Simulation summary

amorphous In-Zn oxide (In:Zn = 1:3), Zn atom (bonded to 5 O and 1 H; to 5 O without the defect; 1.77 Å from the defect) at interstitial H (charge -1; as H on metal; nearest metals Zn at 1.7 Å, Zn at 1.8 Å, Zn at 2.4 Å, Zn at 3.0 Å and Zn at 3.3 Å) / HSE06 on r2SCAN geometries (remark: such values missed their lab check; a learned potential made the glass; it may ionize in a larger cell; usually not the lowest form at this charge) / C_Q (e²qQ/h) of ⁶⁷Zn 10.7 MHz
a-InGaZnO (In:Ga:Zn = 2:1:3), Zn atom (bonded to 5 O; to 4 O without the defect; 2.41 Å from the defect) at interstitial H (charge +1; as a hydroxyl; nearest metals Ga at 2.2 Å, Zn at 2.4 Å, Zn at 2.6 Å, Ga at 2.9 Å and In at 2.9 Å) / r2SCAN (remark: such values missed their lab check; a learned potential made the glass) / C_Q (e²qQ/h) of ⁶⁷Zn -28.1 MHz / ηQ 0.22
amorphous InZnO_x (In/Zn = 1/5), Zn atom (with a share of the trapped electrons; neighbours O at 2.00, 2.08 and 2.18 Å; nearest metal Zn at 2.53 Å; 1.83 Å from the defect) at an O vacancy holding one H (charge -1; as H on metal; the missing O was bonded to 4 Zn; nearest metals Zn at 1.7 Å, Zn at 1.8 Å, Zn at 1.9 Å, Zn at 2.1 Å and Zn at 3.2 Å) / r2SCAN (remark: such values missed their lab check; a learned potential made the glass; it may ionize in a larger cell; metals trap two of the electrons, and in HSE06 such forms are almost never as stable as charge +1; the sign means little, as η is near 1) / C_Q (e²qQ/h) of ⁶⁷Zn -14.6 MHz / ηQ 0.90
amorphous GaZnO_x (Ga/Zn = 1/2), Zn atom (bonded to 4 O; 3.61 Å from the defect) at an O vacancy (charge 0; the missing O was bonded to 1 Ga and 3 Zn; nearest metals Ga at 1.4 Å, Zn at 2.0 Å, Zn at 2.4 Å, Zn at 2.5 Å and Ga at 3.4 Å) / LAK on r2SCAN geometries (remark: such values missed their lab check; a learned potential made the glass; includes a lasting rearrangement of the glass) / C_Q (e²qQ/h) of ⁶⁷Zn 4.9 MHz